formula; system; theory; remark; result
otherwise hydrogen-terminated Si(001) 2x1 surface with non-rebonded SB-type steps; reaction Si3H8(g) → Si2H5* + SiH3* (dissociative adsorption) at two neighbouring atoms of a step's edge (bare Si and bare Si), surface supercell of 4.73 nm²; transition-state theory on rev-vdW-DF2//r2SCAN+rVV10; "r2SCAN+rVV10 missed its lab check on barriers; a spin crossing wasn't calculated"; "log10 of the rate of crossing the barrier in s⁻¹ (from the gas at 1 Torr, per free site, 400 °C) 0.5; log10 of the rate of crossing the barrier in s⁻¹ (from the gas at 1 Torr, per free site, 600 °C) 0.5; log10 of the rate of crossing the barrier in s⁻¹ (from the gas at 1 Torr, per free site, 800 °C) 0.6; log10 of the rate of crossing the barrier in s⁻¹ (from the gas at 1 Torr, per free site, 1000 °C) 0.7; log10 of the rate constant of crossing the barrier in s⁻¹ (from the adsorbed state, 400 °C) 8.9; log10 of the rate constant of crossing the barrier in s⁻¹ (from the adsorbed state, 600 °C) 9.6"
silanol-terminated alpha-cristobalite SiO₂ (101) surface, 4.9 OH nm⁻², all single silanols; "etch step (*O)2ZrF2 + HF(g) → (*O)ZrF3···*OH (HF adding across the Zr-O back bond; once the site has reacted with 1 HF; Zr in place of the reacting Si atom; the site also has a dative bond to *OH), cell area 1.63 nm²"; transition-state theory on ωB97M-V//r2SCAN+rVV10; r2SCAN+rVV10 missed its lab check on barriers; "log10 of the rate of crossing the barrier in s⁻¹ (from the gas at 1 Torr, per free site, 600 °C) 4.7; log10 of the rate constant of crossing the barrier in s⁻¹ (from the adsorbed state, 25 °C) 9.8; log10 of the rate constant of crossing the barrier in s⁻¹ (from the adsorbed state, 250 °C) 11.3; log10 of the rate constant of crossing the barrier in s⁻¹ (from the adsorbed state, 600 °C) 12.1"
bare (101̄0) surface of AlN; etch step CH3F(g) → CH3 (on 1 N) + F (on 1 Al) (CH3F breaking its C-F bond), in-plane cell area of 0.93 nm²; transition-state theory on RPBE//r2SCAN+rVV10; not checked against measurements; "log10 of the rate of crossing the barrier in s⁻¹ (from the gas at 1 Torr, per free site, 250 °C) -1.8; log10 of the rate of crossing the barrier in s⁻¹ (from the gas at 1 Torr, per free site, 600 °C) 0.2; log10 of the rate constant of crossing the barrier in s⁻¹ (from the adsorbed state, 25 °C) 0.1; log10 of the rate constant of crossing the barrier in s⁻¹ (from the adsorbed state, 250 °C) 5.5; log10 of the rate constant of crossing the barrier in s⁻¹ (from the adsorbed state, 600 °C) 8.4"
Ge(111) with a monolayer of H (one on each outermost Ge atom); "etch step (*Ge)GeF3 + HF(g) → *GeH + GeF4(g) (HF breaking the last Ge-Ge back bond; once the site has reacted with 2 HF), in-plane cell area of 1.25 nm²"; transition-state theory on HSE06-D3(BJ)//r2SCAN+rVV10; "r2SCAN+rVV10 missed its lab check on barriers; a barrierless path may exist; other bonds change too"; "log10 of the rate of crossing the barrier in s⁻¹ (from the gas at 1 Torr, per free site, 25 °C) -27.9; log10 of the rate of crossing the barrier in s⁻¹ (from the gas at 1 Torr, per free site, 250 °C) -14.8; log10 of the rate of crossing the barrier in s⁻¹ (from the gas at 1 Torr, per free site, 600 °C) -7.7; log10 of the rate constant of crossing the barrier in s⁻¹ (from the adsorbed state, 25 °C) -23.8; log10 of the rate constant of crossing the barrier in s⁻¹ (from the adsorbed state, 250 °C) -8.6; log10 of the rate constant of crossing the barrier in s⁻¹ (from the adsorbed state, 600 °C) -0.4"
clean Si(001)-2x1, Ge top layer; "reaction Ge2H6(g) → GeH3* + GeH3* (dissociative adsorption; the two halves go to facing atoms of two dimer rows) at whichever two nearby dimer atoms give the lowest path (bare Ge and bare Ge), surface supercell of 2.36 nm²"; transition-state theory on RPBE//r2SCAN+rVV10; r2SCAN+rVV10 missed its lab check on barriers; "log10 of the rate of crossing the barrier in s⁻¹ (from the gas at 1 Torr, per free site, 400 °C) -6.5; log10 of the rate of crossing the barrier in s⁻¹ (from the gas at 1 Torr, per free site, 600 °C) -4.6; log10 of the rate of crossing the barrier in s⁻¹ (from the gas at 1 Torr, per free site, 800 °C) -3.4; log10 of the rate of crossing the barrier in s⁻¹ (from the gas at 1 Torr, per free site, 1000 °C) -2.5"
fluorinated α-Al2O3(0001), with 10.2 F per nm²; ligand transfer F* + Hhfac → hfac* + HF, which hands hfac to a top Al atom (originally bonded to 2 O and 2 F), 1.37 nm² cell; transition-state theory on rev-vdW-DF2//r2SCAN+rVV10; "r2SCAN+rVV10 missed its lab check on barriers; the starting site has a lower form"; "log10 of the rate of crossing the barrier in s⁻¹ (from the gas at 1 Torr, per free site, 150 °C) 2.2; log10 of the rate of crossing the barrier in s⁻¹ (from the gas at 1 Torr, per free site, 250 °C) 1.5; log10 of the rate of crossing the barrier in s⁻¹ (from the gas at 1 Torr, per free site, 350 °C) 1.0; log10 of the rate constant of crossing the barrier in s⁻¹ (from the adsorbed state, 150 °C) 5.1; log10 of the rate constant of crossing the barrier in s⁻¹ (from the adsorbed state, 250 °C) 6.5; log10 of the rate constant of crossing the barrier in s⁻¹ (from the adsorbed state, 350 °C) 7.5"
stepped (0001̄) surface of 4H-SiC (bilayer step height), all other surface sites capped by H; "reaction SiCl3CH3(g) → SiCl2CH3* + Cl* (dissociative adsorption; SiCl2CH3 goes to the C atom and Cl to the Si atom) at an atom of a step's edge and the lower terrace's nearest (bare Si and bare C), surface supercell of 2.62 nm²"; transition-state theory on HSE06-D3(BJ)//r2SCAN+rVV10; r2SCAN+rVV10 missed its lab check on barriers; "log10 of the rate of crossing the barrier in s⁻¹ (from the gas at 1 Torr, per free site, 1100 °C) 1.6; log10 of the rate of crossing the barrier in s⁻¹ (from the gas at 1 Torr, per free site, 1350 °C) 1.5; log10 of the rate of crossing the barrier in s⁻¹ (from the gas at 1 Torr, per free site, 1600 °C) 1.4; log10 of the rate constant of crossing the barrier in s⁻¹ (from the adsorbed state, 1100 °C) 9.9; log10 of the rate constant of crossing the barrier in s⁻¹ (from the adsorbed state, 1350 °C) 10.2; log10 of the rate constant of crossing the barrier in s⁻¹ (from the adsorbed state, 1600 °C) 10.3"
GaAs(100)-(2×2), ending in As dimers with one H each; etch step *AsH + HBr(g) → Br (on 2 Ga) + *AsH-H (HBr splitting its H-Br bond), cell area 1.28 nm²; transition-state theory on RPBE//r2SCAN+rVV10; not checked against measurements; "log10 of the rate of crossing the barrier in s⁻¹ (from the gas at 1 Torr, per free site, 25 °C) -10.5; log10 of the rate of crossing the barrier in s⁻¹ (from the gas at 1 Torr, per free site, 250 °C) -4.7; log10 of the rate of crossing the barrier in s⁻¹ (from the gas at 1 Torr, per free site, 600 °C) -1.5"